[PET-OMAD-S (machine-learned potential)] MgLa6In (No. 8), neutral La-site vacancy (V_La) (site 5 of 6), 24-atom supercell, elemental reference states: formation energy = 0.9 eV
[PBE+D3(BJ)] Li4Ga2AlInO8 (No. 5) (remark: doubtful: it includes the strain energy of another functional's geometry): energy of mixing from Li2GaAlO4 and Li2GaInO4 in the C2221 structure = 9.313 meV/atom
[LDA] CdZnSe2 (Pmc21), (010) surface, 21.6 Å film: ionization potential = 5.6 eV
[PBE] PdCo6AgIn4 (Pmm2): computed band gap = 0.0 eV